DFT results

## CaIn2Ir4Ge4, slab cut parallel to the (001) plane, around 13 Å in thickness, indices relative to the ordered structure's axes, outermost Ge exchanged for Si
hybrid DFT (HSE06) results
calculated band gap Eg: 0.0 eV

## rhombohedral CdSn2As2 in R-3m, No. 166
DFT (r2SCAN) results
calculated band gap Eg: 0.0 eV

## tetragonal Co3CuAl4 in P4/mmm, No. 123, (110)-oriented surface, 8.0 Å slab
r2SCAN+rVV10 results
WF: 4.9 eV

## CuAgAl2Te4 in I-4
PET-OMat-S (machine-learned potential) results
cell volume per atom: 30 Å³/atom

## monoclinic Ag2Al in C2/c, No. 15, (001)-oriented surface, 11.5 Å slab
hybrid DFT (HSE06) results
electronic density of states near the Fermi level (within about 0.2 eV): 0.251 states/eV per atom

## monoclinic Pt10NiPd in Cm, No. 8
EAM (force field) results
bulk modulus B0: 261 GPa

## tetragonal Sc2NiAl in P4/mmm, No. 123, (110)-oriented surface, 9.1 Å slab
hybrid DFT (HSE06) results
electronic density of states near the Fermi level (within about 0.2 eV): 0.632 states/eV per atom

## monoclinic ScGeSbTe4 in Cm, No. 8, Sn replacing Ge (site 1 of 2), 12.5% Sn-doped
hybrid DFT (HSE06) results
lattice parameter a: 13.78 Å
length of lattice vector b: 5.980 Å
c: 12.08 Å
⟨d⟩ from the doped site to its 6 NNs: 3.136 Å
per-atom volume change ΔV/V0: 0.861 %

## tetragonal YFe2GeP in I4mm, No. 107, S replacing P, site fraction 1/5
PET-MAD-S 1.6 (machine-learned potential) results
energy of substitution: 0.3 eV

## Rb3FeO3 in C2/m, Co substituting for Fe, 1 in 6
hybrid DFT (HSE06) results
energy of substitution: 0.9 eV

## trigonal YScIr in P31m, No. 157, La replacing Y, site fraction 1/9
DFT (r2SCAN) results
lattice parameter a: 7.150 Å
c: 4.460 Å
⟨d⟩ from the doped site to its 15 NNs: 3.400 Å
per-atom volume change ΔV/V0: 0.871 %

## orthorhombic ordered Mg1.5Zn4.5Al in Immm, No. 71, (001)-oriented surface, 11.7 Å slab
DFT-PBEsol results
WF: 3.9 eV

## TmAl3 in Pm-3m, (111) surface, 7.2 Å film
DFT (r2SCAN) results
remark: doubtful: the cell isn't fully relaxed
total magnetic moment per atom: 0.5 μ_B/atom

## rhombohedral YPd4Al3 in R-3m, No. 166, neutral Pd antisite on the Y site, 32-atom supercell
HISS results
electronic density of states near the Fermi level (within about 0.4 eV): 0.294 states/eV per atom

## orthorhombic ScTi3 in Pmmn, No. 59, (001)-oriented surface, 20.9 Å slab
HISS results
WF: 3.4 eV

## triclinic US2O9 in P-1, No. 2, N replacing O (site 1 of 9), site fraction 1/18
PBEsol+U+SOC results
net magnetic moment of the simulation cell (spin only): 1.001 μB
maximum atom-resolved spin moment: 0.494 μB
maximum absolute site-resolved orbital moment m_orb: 0.002 μB